Al2O3, recoiling Al atom, corundum structure, bonded to 6 O, 190-atom cell at 0 K, kicked about 3° off [000-1], 61° from pointing at a bonded neighbour, on a line that passes 0.2 Å from the Al atom 3.8 Å ahead, one trajectory after a recoil of 15.7 eV by PBEsol on r²SCAN geometries (remark: not checked against measurements) => highest potential energy of any trajectory frame, referenced to the ideal crystal 10.78 eV
WS2, recoiling W atom, 2H polytype, bonded to 6 S, 150-atom cell at 0 K, at r2SCAN+rVV10's lattice, kicked about 3° off [-1010], 38° from pointing at a bonded neighbour, on a line that passes 1.5 Å from the S atom 1.9 Å ahead, one trajectory after a recoil of 32.6 eV by r2SCAN meta-GGA (remark: not checked against measurements; may be off, as a trajectory didn't conserve energy well) => highest potential energy of any trajectory frame, referenced to the ideal crystal 27.09 eV
ordered In0.5Ga0.5As, primary knock-on arsenic atom, CuAu-ordered zinc blende structure, bonded to 2 Ga and 2 In, 144-atom cell at 0 K, kicked about 3° off [1-1-1], 66° from pointing at a bonded neighbour, on a line that passes 2.3 Å from the As atom 3.7 Å ahead, one trajectory after a recoil of 10.9 eV by HSE06 on r²SCAN geometries (remark: not checked against measurements) => highest potential energy of any trajectory frame, referenced to the ideal crystal 9.62 eV
cubic GaSb (space group F-43m), primary knock-on antimony atom, bonded to 4 Ga, 144-atom cell at 0 K, kicked along [0.75 0.4 1], 54° from pointing at a bonded neighbour, on a line that passes 1.4 Å from the Sb atom 4.1 Å ahead, one trajectory after a recoil of 13.1 eV by r2SCAN meta-GGA (remark: not checked against measurements) => highest potential energy of any trajectory frame, referenced to the ideal crystal 11.63 eV